PBEsol run on Al1 In2 Sb3 (space group Cm, no. 8) finished: lattice parameter a = 6.431 angstrom, cell parameter along the b axis = 5.749 angstrom, c-axis lattice parameter = 8.485 angstrom, calculated density = 6.762 g/cc, mean nearest-neighbour (NN) spacing = 2.892 angstrom, conventional unit cell angle β = 103.1 deg
r2SCAN run on lead telluride (space group P6₃/mmc, no. 194) finished: lattice parameter a = 4.543 angstrom, c-axis lattice parameter = 7.929 angstrom, calculated density = 7.845 g/cc, mean nearest-neighbour (NN) spacing = 3.288 angstrom, mean bond length at the Pb site for 6-fold coordination = 3.288 angstrom; vs experimental value: PbTe (Fm-3m): density = 8.2379 g/cm³ (single crystal, 303.2 K)
r2SCAN run on C1 Hf4 N1 (space group I4̄m2, no. 119) finished: DOS within ~0.2 eV of EF = 0.359 states/eV per atom, intraband plasma frequency ωp (isotropic average) = 3.858 eV, in-plane Drude plasma frequency = 3.671 eV, unscreened plasma frequency along c = 4.209 eV, orientation-averaged ρλ product = 17.37 10⁻¹⁶ Ω m², ρλ perpendicular to the c-axis = 17.75 10⁻¹⁶ Ω m²
r2SCAN+D3(BJ) run on As1 Si1 Te2 Zr2 (space group P4̄m2, no. 115), on the lattice of Zr2GeAsTe2 finished: DOS within ~0.2 eV of EF = 0.279 states/eV per atom
r2SCAN run on BaCa3Si8 (space group R32) finished: enthalpy of formation = -0.38 eV atom⁻¹
PBEsol run on Ba2 P1 (space group Fm3̄m, no. 225) finished: Debye temperature derived from elastic moduli = 153.9 K
PBEsol run on Br3 Cl1 Rb4 (space group Pm3̄m, no. 221), +1.2% uniaxial strain along [110] finished: energy difference ΔE with respect to the unstrained lattice = 0.241 meV per atom, σ_uniaxial (tensile > 0) = 0.166 GPa
PET-OMAD-S (machine-learned potential) run on Ag1 In1 (space group P1̄, no. 2) finished: V/N = 20.3 A^3/atom
PBEsol run on Al2 Ga1 N3 (space group Imm2, no. 44), at 5 GPa finished: V/N = 10.5 A^3/atom
r2SCAN run on Co3InN (space group Pm-3m) finished: enthalpy of formation = -0.02 eV atom⁻¹
HSE06 run on lanthanum yttrium oxide (space group P3̄m1, no. 164), -1% uniaxial strain along [0001] finished: theoretical minimum direct band gap = 5.453 eV
PBEsol run on Ge1 Li1 Rh1 Ti1 (space group F4̄3m, no. 216) (remark: without LO-TO splitting) finished: ω_max(Γ) = 440 cm-1
PBEsol+SOC run on Dy2CN2O2 (space group P-3m1) finished: magnetization M = 1.40 μB per atom
optB88-vdW run on Se4 Sn1 Sr3 (space group Cmmm, no. 65) finished: theoretical minimum direct band gap = 2.014 eV
HSEsol run on Ge1 Ni1 O3 (space group R3̄, no. 148) finished: effective mass of electrons = 0.32 m₀
SCAN run on Ag2 La1 Pd4 (space group I4/mmm, no. 139) (remark: doubtful: it includes the strain energy of another functional's geometry) finished: enthalpy of formation = -0.47 eV atom⁻¹